DFT results

With rev-vdW-DF2, we obtain for the band of the antisymmetric N-C stretch of CH3 bonded to N (mixed with the bend of CH bonded to two C and Hf; rock of CH3 bonded to N; the 3rd highest in wavenumber of 3 such; one mode per cell) at the reacting site after the step HfCp(NMe2)3 → Hf(C5H5)(NMe2)2* + NMe2* on p(2×2) asymmetric-dimer phase of bare Si(100) (supercell cross-section 1.2 nm²) (remark: the product may have lower forms) an avg. bond length (stretching bonds) of 1.484 Å.
Calculations on the band of the Si-N stretch of NH bonded to Mo and Si (mixed with the Si-N stretch of NH2 bonded to Si; Mo-N stretch of NH bonded to Mo and Si; one mode per cell) at the reacting site after the step N-H* + Mo(NtBu)2(NMe2)2 → N-Mo(NtBu)2(NMe2)* + HNMe2 on β-Si3N4(0001) surface terminated with 6.0 NH2 and 6.0 NH per nm² (supercell cross-section 1.5 nm²) with r²SCAN+rVV10 (remark: the product may have lower forms) yield an avg. bond length (stretching bonds) of 1.730 Å, a Cartesian interatomic force constant along the bond of 16.9 eV/Å² and a weight of the assigned motion in the band of 50 %.
Calculations on the band of the O-H stretch of weakly hydrogen-bonded OH bonded to Hf and Si (mixed with the O-H stretch of hydrogen-bonded OH bonded to Si; one mode per cell) at the reacting site after the step O-HfCl3* + glycol → O-HfCl2(OCH2CH2OH)* + HCl (earlier: HfCl4 binds at O-H and loses Cl as HCl) on SiO2(101) (α-cristobalite, 4.9 single silanols/nm²) (supercell cross-section 1.6 nm²) with r²SCAN+rVV10 (remark: the product may have lower forms) yield an avg. bond length (stretching bonds) of 0.971 Å, a Cartesian interatomic force constant along the bond of 45.7 eV/Å², a weight of the assigned motion in the band of 77 % and a H-bond length d(H···O) of 2.60 Å.
Calculations on the band of the antisymmetric C-H stretch of CH3 bonded to Si (6 modes per cell) at the reacting site after the step N-H* + SiMe3(NMe2) → N-SiMe3* + HNMe2 on aminated m-HfO2(001) carrying 3.8 μ2-NH2 and 3.8 μ2-OH per nm² (supercell cross-section 1.1 nm²) with DFT (PBEsol) (remark: the product may have lower forms) yield an avg. bond length (stretching bonds) of 1.104 Å.